First-principles data

When tetragonal Br4 Cs2 Pd1 (P4/mmm) is calculated with optB86b-vdW (remark: the crystal is unstable), the energy required to release solid Br is 0.51 eV per Br atom.